First-principles data

At the HSE06 hybrid DFT level, CrFeSb4 [P2/m, #10] shows a calculated Eg of 0.00 eV. At the PBEsol+D3(BJ) level, the (100) surface of NaAlI4 [I-4] (17.8 Å film) shows a calculated Eg of 3.75 eV. According to optB88-vdW, the (0 1 0) face of NbO2 [P-1, #2] (8.6 Å thick film) has a calculated Eg of 0.00 eV. Measurements on bulk NbO2 (I41/a) find a band gap of 0.88 eV. At the HSE06+D3 level, ZrSSe [Pmn21, #31] shows a calculated Eg of 1.43 eV. As measured, ZrSSe (P-3m1) has a band gap of 1.46 eV (single crystal, n-type, approximate).